Calculated properties

| compound | functional | minimum Cu–Cu separation [Å] |
|---|---|---|
| the Σ35 (513)[11-2] symmetric tilt grain boundary in fcc Cu | r²SCAN | 2.34 |